DFT results

With r2SCAN+rVV10, we obtain for NaInBr4 (P212121) a √⟨u_a²⟩ of Br at 298 K of 0.178 Å, an rms displacement of Br along the b axis at 298 K of 0.183 Å and a root mean square atomic displacement (Br, ∥ c, 298 K) of 0.188 Å.
With r2SCAN+U, we obtain for MoHfO<sub>4</sub> (#12) a √⟨u_a²⟩ of Hf at 298 K of 0.060 Å, an rms displacement of Hf along the b axis at 298 K of 0.071 Å, a root mean square atomic displacement (Hf, ∥ c, 298 K) of 0.054 Å, a √⟨u_a²⟩ of Mo at 298 K of 0.057 Å, an rms displacement of Mo along the b axis at 298 K of 0.056 Å and a root mean square atomic displacement (Mo, ∥ c, 298 K) of 0.050 Å.